DFT results

When CaCrS2 (space group P4/nmm) is calculated with PET-OMat-S (machine-learned potential), the heat of formation is -1.11 eV atom⁻¹.
We ran HISS on tetragonal CoGdGe3 (space group I4mm) and found that its net spin moment is 1.39 Bohr magnetons per atom.
We ran vdW-DF-cx on orthorhombic Ag2CaGeO4 (space group I222) and found that its density of states N(E) averaged over approximately EF ± 0.2 eV is 0.064 states/eV per atom.
When tetragonal Pt4PdCo2 (space group I4mm) is calculated with DFT (PBEsol), the density of states N(E) averaged over approximately EF ± 0.2 eV is 1.205 states/eV per atom, the spin polarization near the Fermi level is -29.55 % and the maximum local spin moment is 1.987 μ_B.
When trigonal FeOsSrSe6 (space group P-31m) is calculated with HSE06 hybrid DFT (remark: not the ground state), the calculated band gap Eg is 0.00 eV.
We ran EAM (force field) on rhombohedral Ni3Pt2Co2 (space group R-3m) (-3.6% axial strain in the [1-100] direction) and found that its strain energy per atom is 7.781 meV atom⁻¹ and its axial stress under uniaxial loading (tensile positive) is -5.516 GPa.
When tetragonal SnNa2MgSe4 (space group I-4) (cell parameters taken from MgAg2SnSe4) is calculated with MN15, the calculated band gap Eg is 4.21 eV.
We ran r2SCAN meta-GGA on cubic CdAuY2 (space group Fm-3m) and found that its heat of formation is -0.65 eV atom⁻¹.
When tetragonal CuAg7 (space group P4/mmm) is calculated with mBEEF, the density of states N(E) averaged over approximately EF ± 0.2 eV is 0.267 states/eV per atom.
We ran PET-OMAD-S (machine-learned potential) on Cd5S4Se (space group R3m) (-1% biaxial strain in the (0001) plane) and found that its strain energy per atom is 1.543 meV atom⁻¹ and its average in-plane stress (σxx + σyy)/2 (tensile > 0) is -0.963 GPa.
We ran rMGGAC on rhombohedral ReRbF6 (space group R-3m) and found that its net spin moment is 0.25 Bohr magnetons per atom.
We ran DFT (PBEsol) on tetragonal Sn3Pb5 (space group P4/mmm) and found that its heat of formation is 0.00 eV atom⁻¹.
When orthorhombic ZrSSe (space group Pmn2_1) is calculated with r²SCAN+rVV10, the heat of formation is -1.72 eV atom⁻¹.
We ran DFT (PBEsol) on monoclinic ZrHf2O (space group Cc) and found that its Debye temperature from elastic constants is 334.4 K.
When tetragonal Ni2Pd2CoFe5 (space group P4/mmm) is calculated with HSE06 hybrid DFT (remark: doubtful: it relaxed to a cell whose proportions differ from the given one's by over 8%), the volume per atom is 12.9 Å³/atom.
When trigonal AlAu6La2 (space group P-3m1) (+1.6% strain along [0001], no Poisson relaxation) is calculated with r²SCAN+rVV10+SOC, the density of states N(E) averaged over approximately EF ± 0.2 eV is 0.428 states/eV per atom.
When Ti4MnCo (space group Cmmm) is calculated with MACE-MPA-0 (machine-learned potential) (remark: without LO-TO splitting), the highest Γ-point phonon frequency is 274 cm⁻¹.
When rhombohedral SrGe2P2 (space group R-3m) (+0.75% axial strain in the [0001] direction) is calculated with r²SCAN+rVV10, the density of states N(E) averaged over approximately EF ± 0.2 eV is 0.048 states/eV per atom, the strain energy per atom is 0.237 meV atom⁻¹ and the axial stress under uniaxial loading (tensile positive) is 0.565 GPa.
We ran HSEsol on NiAs-type VS (space group P63/mmc) (at 10 GPa) and found that its density of states N(E) averaged over approximately EF ± 0.2 eV is 0.530 states/eV per atom and its ⟨vF⟩ is 5.345 10⁵ m/s.
When monoclinic In2Se (indium(I) selenide) (space group C2/m) ((100)-plane biaxial strain: +2.4%, cell clamped out of plane) is calculated with WC, the density of states N(E) averaged over approximately EF ± 0.2 eV is 0.130 states/eV per atom.
When rhombohedral NiRbF6 (space group R-3m) is calculated with DFT-LDA, the volume per atom is 12.6 Å³/atom.
When orthorhombic YGe3 (space group Cmcm) (at p = 2 GPa) is calculated with DFT (PBEsol), the density of states N(E) averaged over approximately EF ± 0.2 eV is 0.310 states/eV per atom, the Voigt–Reuss–Hill shear modulus is 61.00 GPa, the VRH Young's modulus is 149.8 GPa, the Poisson's ratio (Hill) is 0.228, the isotropic aggregate VP is 5.154 km s⁻¹ and the vt (polycrystal) is 3.060 km s⁻¹.
When hexagonal Pd2Co7 (space group P-62m) is calculated with r2SCAN meta-GGA, the density of states N(E) averaged over approximately EF ± 0.2 eV is 0.832 states/eV per atom, the spin polarization near the Fermi level is -69.86 %, the Voigt–Reuss–Hill shear modulus is 22.86 GPa, the VRH Young's modulus is 66.10 GPa, the second-order elastic constant C11 is 271.8 GPa and the second-order elastic constant C12 is 208.5 GPa.
When Ti2Nb3Ni5 (space group P4/mmm) is calculated with PBEsol+SOC, the calculated band gap Eg is 0.00 eV.